1. isolated slab of 6 cation layers cut parallel to the (-201) plane of β-Ga2O3 (space group C2/m), peroxide-capped faces, 2 added O per face per 45 Å² cell, 2×1 periodicity, orientation indexed to a = 12.2 Å, b = 3.0 Å, c = 5.8 Å: r2SCAN+rVV10 (remark: not checked against measurements) average Bader charge per cation in cation layer 1 from each surface, both sides averaged 1.94 e, average Bader charge per cation in cation layer 2 from each surface, both sides averaged 1.93 e, average Bader charge per cation in cation layer 3 from each surface, both sides averaged 1.95 e
2. free-standing (101) slab of polar orthorhombic (Pca21) Hf0.5Zr0.5O2 with 8 cation layers, polar c axis, alternating Hf/Zr planes, 1 × (O → 2 Cl) per 37 Å² surface cell on each side: r2SCAN+rVV10 (remark: not checked against measurements; it may have no barrier to the lower form; only metastable) layer-averaged cation Bader charge (cation layer 1, numbered from the positive face of the polarisation) 2.58 e, layer-averaged cation Bader charge (cation layer 2, numbered from the positive face of the polarisation) 2.64 e, layer-averaged cation Bader charge (cation layer 3, numbered from the positive face of the polarisation) 2.67 e, layer-averaged cation Bader charge (cation layer 4, numbered from the positive face of the polarisation) 2.67 e, layer-averaged cation Bader charge (cation layer 5, numbered from the positive face of the polarisation) 2.67 e, layer-averaged cation Bader charge (cation layer 6, numbered from the positive face of the polarisation) 2.68 e
3. free-standing TiO2(001) thin film (rutile, P42/mnm, 10 cation layers), 2×2 supercell, 8 HF adsorbed on each surface per 84 Å² cell: r2SCAN+rVV10 (remark: not checked against measurements; sensitive to the arrangement of H) layer-averaged cation Bader charge (cation layer 1, numbered from the side with the higher vacuum level) 2.40 e, layer-averaged cation Bader charge (cation layer 2, numbered from the side with the higher vacuum level) 2.38 e, layer-averaged cation Bader charge (cation layer 3, numbered from the side with the higher vacuum level) 2.36 e, layer-averaged cation Bader charge (cation layer 4, numbered from the side with the higher vacuum level) 2.37 e, layer-averaged cation Bader charge (cation layer 5, numbered from the side with the higher vacuum level) 2.37 e, layer-averaged cation Bader charge (cation layer 6, numbered from the side with the higher vacuum level) 2.37 e
4. substrate-free film of 10 cation layers cut parallel to (0001) from a wurtzite-type GaN crystal (P63mc), 2×2 cell of 35 Å², 1 N³⁻ adsorbed on the positive-polarization face and 1 N³⁻ vacancies on the negative-polarization face: r2SCAN+rVV10 (remark: not checked against measurements) layer-averaged cation Bader charge (cation layer 1, numbered from the positive face of the polarisation) 1.55 e, layer-averaged cation Bader charge (cation layer 2, numbered from the positive face of the polarisation) 1.61 e, layer-averaged cation Bader charge (cation layer 3, numbered from the positive face of the polarisation) 1.62 e, layer-averaged cation Bader charge (cation layer 4, numbered from the positive face of the polarisation) 1.62 e, layer-averaged cation Bader charge (cation layer 5, numbered from the positive face of the polarisation) 1.62 e, layer-averaged cation Bader charge (cation layer 6, numbered from the positive face of the polarisation) 1.62 e